Simulation summary

When Sc2InN3 (No. 139) is calculated with DFT-PBEsol, the frequency of the lowest Γ-point optical mode (negative values denote imaginary frequencies) is 133.2 1/cm.
We ran DFT (r2SCAN) on MgZn3Te4 (No. 38) (+0.75% (001) biaxial strain) and found that its longest Zn–X distance (X = first-shell neighbor) is 2.693 Å and its perpendicular strain ε_⊥ along the (001) normal is -0.871 %.